compound & space group & system & method & result \\
\hline
MgPtIn & I4mm & (100) surface, 12.1 Å film & DFT-r2SCAN & mean distance to the nearest neighbour 2.729 Å; distance between the film's outermost nuclei 10.76 Å; shortest distance between two atoms 2.657 Å \\
monoclinic Pd$_{2}$GeO$_{6}$ & C2/m & ultrathin sheet, 1 layer thick & r²SCAN+D3(BJ) & mean distance to the nearest neighbour 1.951 Å; height between the outermost atoms 1.983 Å; lattice constant a 2.965 Å; lattice constant b 15.52 Å \\